Computed values

Crystal & Symmetry & Case & Theory & Remark & Result \\
\hline
monoclinic HfNbIr2O8 & C2/m & [001] axis strained uniaxially by +1% & SCAN & - & theoretical band gap 0.00 eV \\
TaVSe5 & I4mm & - & TPSS & - & density of states within about 0.2 eV of the Fermi level 0.513 states/eV per atom; spin polarisation near the Fermi level 47.38 %; largest spin moment on one atom 1.062 μB \\
Heusler-type Mn3Si & - & - & r2SCAN & - & net magnetic moment 0.75 μB/atom \\
LiBaF3 & Pm-3m & +3% shear strain between [110] and [001] & PBEsol & - & energy relative to the unstrained cell 1.719 meV/atom; shear stress 1.473 GPa \\
orthorhombic SrTiO3 & Amm2 & +2% (010) biaxial strain, out-of-plane dimension fixed & rigid-ion Morse (force field) & doubtful & energy relative to the unstrained cell 11.70 meV/atom; mean in-plane stress, positive in tension 7.391 GPa \\
Hf2Ti5IrSi8 & Pm & - & r2SCAN+SOC & - & theoretical band gap 0.00 eV \\
rhombohedral CoAl & R-3m & +1% (0001) biaxial strain, out-of-plane dimension fixed & LDA & - & net magnetic moment 0.62 μB/atom \\
sillimanite (Al2SiO5) & - & (100) in-plane biaxial strain of +0.8% & r2SCAN & - & longest distance from Al to its first shell of neighbours 1.947 Å; strain normal to the (100) plane -0.802 % \\